Simulation summary

Compound & Symmetry & Case & lab value & Functional & Remark & Result \\
\hline
6H-SiC & - & +1.6% biaxial strain in the (0001) plane, other dimensions held & unstrained SiC (6H, P63mc): hole mass 1 m_e (single overall value) & PBE & doubtful: the result may have an error that comes from the set-up or the analysis & hole effective mass (harmonic mean over directions) 0.600 m_0 \\
Pt3SSe5 & - & sheet & - & PBE & doubtful & hole effective mass (harmonic mean over directions) 0.828 m_0 \\
rhombohedral ordered Sc0.5Ga0.5N & R-3m, rhombohedral & -1.5% uniaxial strain along [11-20] & - & PBEsol & - & hole effective mass (harmonic mean over directions) 0.649 m_0; strain energy per atom 2.314 meV atom⁻¹; uniaxial tensile stress (negative in compression) -4.817 GPa \\
Ge2Si3 & C2/m & +2.4% biaxial strain in the (001) plane, other dimensions held & - & GFN1-xTB (tight binding) & - & hole effective mass (harmonic mean over directions) 0.218 m_0; strain energy per atom 13.68 meV atom⁻¹; mean in-plane stress σ_∥ (positive = tensile) 3.692 GPa \\
rock-salt PbTe & Fm-3m & - & hole mass 0.2 m_e (halite, 300 K) & PBE & - & hole effective mass (harmonic mean over directions) 0.127 m_0 \\
monoclinic ordered K0.5Li0.5HTe & Pm, monoclinic & +1.6% uniaxial strain along [001] & - & optB88-vdW & - & hole effective mass (harmonic mean over directions) 0.802 m_0 \\
tetragonal Ba3TiO5 & I4/mcm, tetragonal & +1% biaxial strain in the (110) plane & - & vdW-DF2 & doubtful & hole effective mass (harmonic mean over directions) 1.351 m_0 \\
orthorhombic GaB3N3P & Pmm2, orthorhombic & at 8 GPa & - & GLLB-SC & - & hole effective mass (harmonic mean over directions) 0.512 m_0 \\
pyrargyrite (Ag3SbS3) & R3c, rhombohedral & - & - & PW91 & - & hole effective mass (harmonic mean over directions) 0.559 m_0 \\
monoclinic InScO3 & C2/m, monoclinic & +3% biaxial strain in the (010) plane & - & PBE & doubtful & hole effective mass (harmonic mean over directions) 2.815 m_0; strain energy per atom 18.69 meV atom⁻¹ \\
PbTi2SiO8 & P3m1 & at 4 GPa & - & LDA & doubtful & hole effective mass (harmonic mean over directions) 1.893 m_0 \\
tetragonal ordered Rb0.5Na0.5PbCl3 & P4/mmm, tetragonal & at 6 GPa & - & PBE+D3 & - & hole effective mass (harmonic mean over directions) 0.314 m_0 \\
SnSSe & Cc & -1.6% uniaxial strain along [010] & - & PBE & - & hole effective mass (harmonic mean over directions) 0.917 m_0 \\
InGa6YN8 & P-42m & - & - & PBE & - & hole effective mass (harmonic mean over directions) 1.372 m_0 \\
tetragonal Sc5In2N7 & I4/mmm, tetragonal & +1% biaxial strain in the (110) plane & - & PBE & doubtful: the gap is so narrow that the bands may be inverted & hole effective mass (harmonic mean over directions) 0.383 m_0 \\
tetragonal ordered Sc0.5In0.5N & I4_1/amd, tetragonal & - & - & PBEsol & - & hole effective mass (harmonic mean over directions) 0.545 m_0 \\
tetragonal ordered GeHf0.5Zr0.5O3 & P4mm, tetragonal & - & - & PBEsol & - & hole effective mass (harmonic mean over directions) 0.712 m_0 \\
rhombohedral SrHfO3 & R3m, rhombohedral & on the lattice of SrTiO3 & - & PBEsol & doubtful & hole effective mass (harmonic mean over directions) 0.718 m_0 \\
β-tridymite SiO2 & P6_3/mmc, hexagonal & +0.8% biaxial strain in the (10-10) plane & - & PBE & doubtful & hole effective mass (harmonic mean over directions) 1.490 m_0 \\
PbSe & - & two-dimensional (2D) nanosheet, +0.5% uniaxial strain in its plane, at right angles to a shortest lattice vector & - & PBEsol & doubtful & hole effective mass (harmonic mean over directions) 0.116 m_0 \\
monoclinic ordered Sn0.2Ge0.8Se0.2Te0.8 & Cm, monoclinic & - & - & rVV10 & doubtful: it relaxed to a cell whose proportions differ from the given one's by over 8% & hole effective mass (harmonic mean over directions) 0.230 m_0 \\
Ge3Si3N8 & R3 & +3% shear strain between [0001] and [11-20] & - & AM05 & doubtful & hole effective mass (harmonic mean over directions) 1.226 m_0 \\
monoclinic GeSiN2O & P2_1, monoclinic & +3% biaxial strain in the (100) plane & - & PBEsol & doubtful & hole effective mass (harmonic mean over directions) 5.284 m_0 \\
hexagonal K3Cl2I & P-6m2, hexagonal & at 8 GPa & - & LDA & - & hole effective mass (harmonic mean over directions) 0.684 m_0 \\